Simulation summary

## clean Co(0001), tetrakis(dimethylamido)hafnium adsorbed on a full inhibitor layer of aniline (bound by aniline → C6H6N* + ½ H2; 2.0 per nm²), 1.47 nm² cell
transition-state theory on optB88-vdW//r2SCAN+rVV10 results
remark: not checked against measurements; the inhibitors move aside, over an unknown barrier; with estimated vibrations
Arrhenius E_des for intact molecular desorption at 250 °C: 1.18 eV
log10 of the first-order rate constant for molecular desorption in s⁻¹ at 150 °C: 5.1
log10 of the first-order rate constant for molecular desorption in s⁻¹ at 250 °C: 7.8
log10 of the first-order rate constant for molecular desorption in s⁻¹ at 350 °C: 9.6

## clean W(110), C atom (bonded to 3 H and N; one of 6 alike) of intact adsorbed HfCp(NMe2)3, coverage 0.88 per nm²
PBEsol ΔSCF on r2SCAN+rVV10 geometries results
remark: not checked against measurements
shift in carbon 1s binding energy from that of carbon bonded to 3 H and N in cyclopentadienyltris(dimethylamido)hafnium vapour, on adding the work function of the surface without the adsorbate: -0.34 eV

## electron-impact dissociative attachment of MnOBr gas forming MnO and Br⁻
r2SCAN-D4//ωB97X-D3(BJ) results
remark: not checked against measurements
0 K thermochemical threshold energy: -0.38 eV

## gas-phase reaction AuCl(PMe3) → AuCl + PMe3
a collision-limit estimate on ωB97M-V//PBE0-D3(BJ) results
remark: not checked against measurements
log10 of an upper bound on the high-pressure rate constant in s⁻¹ at 200 °C: -12.9
log10 of an upper bound on the high-pressure rate constant in s⁻¹ at 300 °C: -7.5
log10 of an upper bound on the high-pressure rate constant in s⁻¹ at 400 °C: -3.7

## aqueous cleavage of the Si-C bond of Si(OH)3-C≡CH (a cluster model of a low-k film, as made or after a plasma) by OH⁻, 3 further explicit waters, etchant at 1 mol/L, associative path
DLPNO-CCSD(T)/CBS//B3LYP-D4 plus ωB97M-V/SMD solvation results
remark: this method missed its lab check
Gibbs free energy of association of the separated reactants into the reactant complex at 25 °C: -22.0 kJ/mol
ΔG_TS1 referenced to the separate reactants (Si–O bond making and H transfer, T = 25 °C): 37.5 kJ/mol
G_rel of the intermediate (adduct, 25 °C, separated reactants as reference): -3.4 kJ/mol
ΔG of TS2 vs. separated reactants (Si–C cleavage + H transfer, 25 °C): 20.0 kJ/mol
ΔG(separated reactants → product complex) at 25 °C: -67.7 kJ/mol

## the aqueous cleavage of the Si-O bond of Si(OH)2F-OSi(OH)3 (a cluster model of SiO2) by H2SO4, 3 further explicit waters, etchant at 1 mol/L, its parts already together, associative path
r2SCAN-D4/SMD//B3LYP-D4 results
remark: this method missed its lab check; in ωB97M-V/SMD it lies below a neighboring minimum, so is no barrier from that side
ΔG_TS1 referenced to the separate reactants (Si–O bond making and H transfer, T = 25 °C): 31.8 kJ/mol

## decomposition of surface-bound SiH2 to surface-bound SiH and hydrogen adatom on Mo(111)
r2SCAN+rVV10//rev-vdW-DF2 results
remark: not checked against measurements
ΔE_rxn (species adsorbed separately): -0.37 eV

## cubic AlY (space group Pm-3m), r2SCAN structure
HSE06 hybrid DFT results
ρ₀λ product (constant mean free path approximation): 22.7 ×10⁻¹⁶ Ω m²

## HBr adsorbed on hydroxylated β-Ga2O3(010), with 5.8 terminal OH and 5.8 bridging OH per nm², coverage 0.73 per nm², intact
ωB97M-V//r2SCAN+rVV10 results
remark: not checked against measurements; at best metastable, as a reacted form is lower in r2SCAN+rVV10
electronic adsorption energy ΔE_ads, exothermic negative: -0.36 eV

## gaseous ZrCl3(hmds), hmds: bis(trimethylsilyl)amido
PBE0-D3(BJ) results
μ: 4.02 D
E_HOMO: -7.73 eV
theoretical frontier orbital energy gap: 5.79 eV
zero-point vibrational energy (ZPVE): 611.8 kJ/mol
S° at T = 298 K: 658 J/(mol K)
calculated harmonic wavenumber of the strongest IR absorption band: 897 cm⁻¹

## vacant N site near the junction of Si2N2O with the (001) surface of Si, 0.7 Å into the amorphous Si2N2O from interface 2, at a site bonded to 3 Si, Fermi level at the VBM of Si, against N2 molecules
r2SCAN meta-GGA results
remark: one site in one model; the defect moves or rebonds away from this site; not checked against measurements
formation energy of the +1 charge state: 1.12 eV
formation energy of the 0 charge state: 2.04 eV
formation energy of the -1 charge state: 2.82 eV

## gas-phase reaction HfCl4 + Si(NH2)4 → Hf(NHSi(NH2)3)Cl3 + HCl, second reactant: a molecular model of an amino group; surface modeled: silicon nitride
r2SCAN-D4//ωB97X-D3(BJ) results
remark: not checked against measurements; the pair has a much lower bound form, so the molecule may stay on the site instead; the new group bends back onto the metal, which a surface may not allow
ΔH_rxn at 298 K: 1.7 kJ/mol

## a-In-Zn-O (cation ratio In:Zn = 2:1), O atom (bonded to 3 In; 3.18 Å from the defect) at interstitial H (charge +1; as a hydroxyl; nearest metals Zn at 2.3 Å, In at 2.6 Å, In at 2.6 Å, Zn at 2.6 Å and In at 2.9 Å)
r2SCAN meta-GGA results
remark: such values missed their lab check; a learned potential made the glass
¹⁷O QCC (C_Q): 4.71 MHz
asymmetry parameter of the nuclear quadrupole interaction: 0.32

## Sn-doped InGaZnO4 (R3m, 6.25% of In sites, 7.7×10²⁰ cm⁻³), crystal with Ga and Zn in separate layers, periodic array of neutral dopants, at the undoped r2SCAN lattice, no spin-orbit coupling
TASK on r2SCAN geometries results
remark: the same calculation in HSE06 missed its lab check
theoretical shift in band-gap energy when the undoped host is given as many electrons, balanced by a uniform positive background charge: -0.023 eV
shift of the absorption edge to higher energy in the dopant-free host with the same number of extra electrons in jellium: 0.906 eV
electron optical mass in the jellium-doped pure host at equal carrier density: 0.399 m₀
Drude plasma frequency of the pristine host with the same electron concentration and a uniform compensating background: 1.63 eV

## interstitial chlorine in amorphous indium gallium zinc oxide (In:Ga:Zn = 3:1:1), at a site where it rests at charge -1 as a chloride ion, with Cl bonded to In at 2.67 Å, In at 2.85 Å, In at 2.90 Å, Fermi level at the conduction band minimum, against ½Cl2
HSE06 (relaxed in HSE06) results
remark: a learned potential made the glass; not checked against measurements; one site in one model
energy required to form the defect in charge state -1: -0.33 eV

## tetragonal tungsten silicide (space group I4/mmm), point defect Ge_W
r2SCAN + defect scattering theory results
remark: not checked against measurements; only the initial slope, as a whole at.% may add far less; may not be converged with the cell's size
direction-averaged residual resistivity per atomic percent in the dilute limit: 183 μΩ cm per at.%
residual resistivity increase per at.% of defects along [100], dilute limit: 249 μΩ cm per at.%
dilute-limit defect resistivity per at.% for current along c: 50.1 μΩ cm per at.%

## Hf0.5Zr0.5O2:Ca (Pca2₁, 3.12% cation-site substitution, 1.56% of O sites vacant for charge balance), (111) film at -1% biaxial strain, one quasi-random Zr16Hf15CaO63 cell, uniform polarization reversal with the polar and spacer layers swapping roles
HSE06 on r2SCAN+rVV10 geometries results
remark: not checked against measurements
switching barrier Eb: 49.3 meV per formula unit

## SiI4 adsorbate on the Ni/Si-terminated NiSi(111) facet
rev-vdW-DF2 results
remark: some starts fell apart, so it may be short-lived
ΔE_ZPE,ads: 0.01 eV
q_ads (Bader): 0.01 e
adsorption-induced work function shift Δφ for a surface area of 1.16 nm² per adsorbate: -0.45 eV
wavenumber of the stiffest harmonic adsorbate mode: 391 cm⁻¹

## Rh thermal ALD process RhH(CO)4/HI/H2 on Rh(111), doses: 10 Pa for 2 s then 100 Pa for 10 s then 100 Pa for 10 s, with 5 s purges
a mean-field microkinetic model on r2SCAN+rVV10//rev-vdW-DF2 (worse than guessing on published processes) results
remark: this model missed its lab check; the model has no sink for the precursor's carbon, so any that stays limits growth; the slab's lower magnetic state isn't used; self-limited growth; growth that counts as self-limited may still rise with the dose
net number of Rh atoms deposited per unit area per cycle at 100 °C: 3.1 atoms/nm²

## amorphous In-Zn oxide (In:Zn = 1:3), O atom (neighbours Zn at 1.89 Å (which has 4 O), Zn at 1.98 Å (5 O), In at 2.13 Å (6 O), In at 2.22 Å (4 O); 3.19 Å from the defect) at an O vacancy (charge 0; the missing O was bonded to 2 In and 2 Zn; nearest metals Zn at 1.5 Å, In at 1.9 Å, In at 2.4 Å, Zn at 2.6 Å and Zn at 3.0 Å)
LAK with a full core hole on r2SCAN geometries results
remark: such values missed their lab check; a learned potential made the glass; it may ionize in a larger cell; includes a lasting rearrangement of the glass
O K-edge XANES onset shift (same atom, with defect minus without): -0.21 eV
change in oxygen K-edge X-ray absorption centroid energy from that of the same atom without the defect: 0.10 eV

## SiO2/4H-SiC(1-100), O atom (bonded to 1 H at 0.98 Å and 1 Si at 1.61 Å with an angle of 109°; bonded to the added H; 1.3 Å into the amorphous SiO2 from the interface) at interstitial H (charge -1; 0.6 Å into the amorphous SiO2 from the interface) in a stack
r2SCAN ΔSCF on HSE06 geometries results
remark: atoms' shifts narrowly missed their lab check; one small model of the interface; the H stays a proton, with its electrons on the stack's own atoms
defect-induced shift in the O 1s binding energy of the same atom: -1.13 eV

## O diffusion into the Al/Rh-terminated RhAl(110) surface, the most weakly bound atom of an adsorbed layer of 5.3 O atoms/nm² (4 per cell), with the others left on the surface, from its most stable site on the surface to that up to 2.15 Å deep
rev-vdW-DF2 + harmonic transition-state theory results
remark: not checked against measurements
log₁₀(k/s⁻¹) at 200 °C: -11.2
log₁₀(k/s⁻¹) at 300 °C: -7.0
log₁₀(k/s⁻¹) at 400 °C: -4.1

## MeOH adsorbed on diamond(100)-(2×1), with one H on each dimer atom, coverage 0.99 per nm², intact
r2SCAN+rVV10 results
closest-contact distance between adsorbate H and surface H atoms not bonded to each other: 2.08 angstrom
largest Δr(O–H) upon adsorption: 0.002 angstrom
largest Δr(C–H) upon adsorption: 0.001 angstrom
largest Δr(C–O) upon adsorption: 0.000 angstrom

## an adlayer of CO on Si-terminated TiSi(210) (axes b < c < a), 0.97 nm² cell
r2SCAN+rVV10//rev-vdW-DF2 results
remark: not checked against measurements; at best metastable in rev-vdW-DF2; a forced packing, past saturation
integral adsorption energy per adsorbate at 16.4 nm⁻² (negative if bound): -0.55 eV

## GaEt3 adsorbed on Ru(0001), with a full layer of H in fcc hollows, coverage 0.99 per nm², intact
r2SCAN+rVV10 results
adsorption-induced deformation energy of the surface: 0.00 eV
adsorbate deformation energy: 0.03 eV
interaction energy of the deformed adsorbate and surface: -0.87 eV
nonlocal dispersion component of E_ads: -0.65 eV

## rock-salt magnesium monoxide, point defect Cd_Mg, in its lowest form at each charge
r2SCAN meta-GGA results
remark: the supercell may bias an open shell's anisotropy; not checked against measurements
minimum principal component of the elastic dipole tensor, charge state +1, Fermi level at the valence band maximum (positive for expansion): 8.1 eV
middle eigenvalue of the elastic dipole tensor, charge state +1, EF at the valence band maximum (positive for lattice expansion): 8.1 eV
largest principal value of the elastic dipole tensor in charge state +1 with the Fermi level at the VBM (positive for lattice expansion): 11.0 eV

## pristine RuAl (110) facet, surface Ru atom (bonded to 6 Al and 4 Ru, and to Cl of the adsorbate; 0.1 Å above the adsorbate-free surface's top heavy atom) beside intact adsorbed SiH3Cl, coverage 1.00 per nm²
r2SCAN on r2SCAN+rVV10 geometries results
remark: at best metastable, as a reacted form is lower
ground-state Bader charge of Ru: -1.61 e
Ru Bader charge (core-hole state, incl. hole charge): -1.45 e

## gaseous GeCl2(NHMe2)
PBE0-D3(BJ) results
μ: 6.01 D
E_HOMO: -7.01 eV
theoretical frontier orbital energy gap: 6.24 eV
zero-point vibrational energy (ZPVE): 258.0 kJ/mol
S° at T = 298 K: 401 J/(mol K)
calculated harmonic wavenumber of the strongest IR absorption band: 334 cm⁻¹

## gas-phase reaction Ru(dmbd)(CO)3 → Ru(CO)3 + dmbd, dmbd: 2,3-dimethylbutadiene
ωB97M(2)//PBE0-D3(BJ) results
remark: not checked against measurements
enthalpy of reaction at 298 K: 311.2 kJ/mol

## monoclinic HfO2(001) with a bridging hydroxyl coverage of 7.6 OH/nm², reaction O-H* + Si2Cl6 → O-Si(SiCl3)Cl2* + HCl (first ligand exchange; SiCl3 = trichlorosilyl), 1.06 nm² cell
r2SCAN+rVV10 results
remark: not checked against measurements
E_ads before reaction (negative = bound): -2.19 eV
ΔE_rxn from the separated reactants to the separated products, at the most favourable site found: -1.86 eV

## AbA BaC structure of the antiparallel (AP) bilayer with SnS2 above H-MoTe2, sites lettered from the bottom, anions in capitals, strained to a common lattice
rev-vdW-DF2 with spin-orbit coupling results
remark: not checked against measurements; rough, as the gap is nearly or fully closed
VB edge position at K relative to E_vac on the upper side: -5.361 eV
contribution of layer 1 from the bottom to the valence band maximum: 100 %
contribution of layer 2 from the bottom to the valence band maximum: 0.00 %
CBM energy at the M point referenced to the top-surface vacuum level: -5.340 eV
layer 1 contribution to the CBM (layers counted from the bottom): 10 %
layer 2 contribution to the CBM (layers counted from the bottom): 90 %

## alpha-gallium mononitride, point defect N_Ga, net spin 1 μB at charge +3 and 0 μB at charge +2
HSE06 hybrid DFT results
remark: such values missed their lab check
0 K emission peak width (FWHM) for capture of a CBM electron by the +3 charge state: 0.43 eV